DFT results

| Formula | Method | Remark | Result |
|---|---|---|---|
| the reaction CH3CH(CH3)OH* → CH3CH(CH2)OH* + H* on Ir(111) | r²SCAN+rVV10//rev-vdW-DF2 | the same calculation in rev-vdW-DF2 missed its lab check | barrier height from the adsorbed reactant to the transition state 0.59 eV; E<sub>a</sub>,app (from the gas-phase reactant) -0.50 eV |
| dissociation of adsorbed CH<sub>2</sub>CCHCC into adsorbed CHCCHCC and H on the Al/Rh-terminated RhAl(110) surface | r²SCAN+rVV10//rev-vdW-DF2 | the same calculation in rev-vdW-DF2 missed its lab check | barrier height from the adsorbed reactant to the transition state 0.48 eV |